First-principles data

Compound, Space group, System, Theory, Result
Ti₄MoN₅, No. 87, -, the RPA on the rivals' mixture (on r²SCAN's orbitals), energy above the rivals' mixture by the RPA 28 meV per atom
Ba3Pd2, C2/m, (10-1) surface, r2SCAN, surface energy 0.32 J/m²
Ni4Zn3Ge, Im-3m, "(321) surface, no spin", r2SCAN, surface energy 1.60 J/m²
AgSc(CO₃)₂, No. 148, -, r²SCAN+rVV10, bulk modulus 87 GPa
Zr4TaGe3, I4/mcm, -, r2SCAN, magnetic moment 0.00 μB per atom
Mg₈Hg₄Ti₈O₁₁, No. 164, -, r2SCAN, volume 12.4 Å³ per atom
rock-salt ScSb, Fm-3m, -, r²SCAN+rVV10, shear modulus 42 GPa; Young's modulus 106 GPa
TiTaMo₄, No. 123, (110) slab, r2SCAN, work function 4.55 eV
ZrRh₂, No. 62, (013) slab, the study of adsorption in HSE06 (starting from r²SCAN's structures), adsorption energy of OH by HSE06 -1.28 eV
Nb₃Ni₄P₄S₄, No. 160, -, r2SCAN, computed band gap 0.00 eV
Nb₃Ge₂N₂, No. 187, -, r2SCAN, computed band gap 0.00 eV
ordered InGa₀.₅Al₀.₅O₃, No. 33, -, r2SCAN, magnetic moment 0.00 μB per atom